DFT results

DFT-LDA predicts that Tl substituting for Al in TiNi2Al (space group P6_3/mmc) (1 in 8) (remark: doubtful: it includes the strain energy of another functional's geometry) has a ΔE_sub of 2.15 eV.
HSE06 hybrid DFT predicts that the (100) surface of BaCaZnBi2 (space group Cmc2_1) (4.8 Å film) has a γ_surf of 0.58 J m-2.
AM05 gives a neutral vacancy on the Zr sublattice in zirconium ruthenium phosphide (ZrRuP) (space group P31m) (27-atom cell, from the pure elements) (remark: doubtful: it includes the strain energy of another functional's geometry) an energy of formation of 3.65 eV.
r2SCANh gives Cu2ZrSSeTe (space group P-1) a calculated maximum bandgap in the neighbourhood of the Fermi energy of 0.792 eV and a calculated highest occupied to lowest unoccupied eigenvalue gap of 0.792 eV.
r2SCAN+rVV10 predicts that O substituting for N in Hf2ZrCN2 (space group C2/m) (1 in 10) has a mean density of states in a window of roughly ±0.4 eV centred on E_F of 0.256 states/eV per atom.
DFT-LDA gives a neutral vacancy on the Sr sublattice in Li4SrBi2 (space group R-3m) (49-atom cell, from the pure elements) (remark: doubtful: it includes the strain energy of another functional's geometry) an energy of formation of 3.52 eV.
MACE-MPA-0 (machine-learned potential) predicts that ordered Ta0.25Nb0.75Ni3 (space group Immm) has an arithmetic mean of the Voigt and Reuss shear moduli of 103.6 GPa, a VRH Young's modulus of 269.5 GPa, a maximum zone-centre vibrational frequency of the computational cell of 245.2 cm-1, an excess enthalpy over a mechanical mixture of I4/mmm TaNi3 and I4/mmm NbNi3 of -2.880 meV per atom, a Poisson's ratio (Hill) of 0.300 and a polycrystalline P-wave velocity of 6.137 km s⁻¹.
mBEEF predicts that a neutral vacancy on the Pt sublattice in RuPtGa2 (space group P4/mmm) (32-atom cell, from the pure elements) (remark: doubtful: it includes the strain energy of another functional's geometry) has an energy of formation of 1.55 eV.
r2SCAN meta-GGA predicts that AgAlSiTeSe3 (space group P1) has a cell volume per atom of 26.4 A^3/atom.
HSE06 hybrid DFT predicts that Rb3Lu2ScPo6 (space group C2/m) has a calculated E_gap of 1.65 eV.
DFT-LDA gives the (010) surface of CsInBr3 (space group P-1) (15.0 Å film) an ionization energy of 6.01 eV.
HSE06 hybrid DFT gives Tl2LiAgI2Cl2 (space group Pmm2) a cell volume per atom of 33.0 A^3/atom.
GAM predicts that P substituting for O in corundum-type vanadium(III) oxide (space group R-3c) (1 in 24) has a spin polarisation of the electronic states near the Fermi level of 95.93 %, a cell spin magnetic moment of 31 μB and a maximum spin magnetic moment on a single atom of 1.992 μB.
HISS predicts that Ru substituting for Co in LaCo (space group P6_3/mmc) (1 in 16) has a mean density of states in a window of roughly ±0.4 eV centred on E_F of 0.456 states/eV per atom, a spin polarisation of the electronic states near the Fermi level of 1.58 %, a cell spin magnetic moment of 7.805 μB and a maximum spin magnetic moment on a single atom of 1.645 μB.
DFT-LDA predicts that CuSiP2 (space group I-42d) has a mean density of states in a window of roughly ±0.4 eV centred on E_F of 0.467 states/eV per atom.
HSE06 hybrid DFT gives Pb substituting for Bi in Ba5Bi3 (space group P6_3/mcm) (1 in 12) a mean density of states in a window of roughly ±0.4 eV centred on E_F of 0.298 states/eV per atom.